With PET-OMat-S (machine-learned potential), we obtain for MnFe6Pt (space group Pmm2) a frequency of the lowest Γ-point optical mode (negative values denote imaginary frequencies) of 72.86 cm^-1. Calculations on YLuIn₂Al₄ (space group No. 123) with DFT-r2SCAN yield a bulk modulus of 74 GPa. Calculations on SrCa3Ru2Ga2 (space group Cm) with HSE03 yield a calculated E_g of 0.0 eV. Calculations on HfVSe₂Te₂ (space group No. 164) with rMS-RPBEl yield a total magnetic moment per atom of 0.2 μB/atom. With DFT-PBEsol, we obtain for AuAgF₆ (space group No. 149) a V/N of 14 Å3/atom. With DFT-r2SCAN, we obtain for Pb₄Hg₃S₆Se (space group No. 160) (constrained to the Cd₄Hg₃S₆Se lattice) an average nearest-neighbor distance ⟨d_NN⟩ of 2.596 Å and a mean bond length between the Pb site and its 4 nearest neighbours of 2.754 Å. Calculations on Y₂Ni₃AlGe₄ (space group No. 115) with MACE-MPA-0 (machine-learned potential) yield a V/N of 17 Å3/atom. With r²SCAN+D3(BJ), we obtain for SnTe2 (space group P63mc) (-1.5% uniaxial strain along [0001]) a V/N of 31 Å3/atom.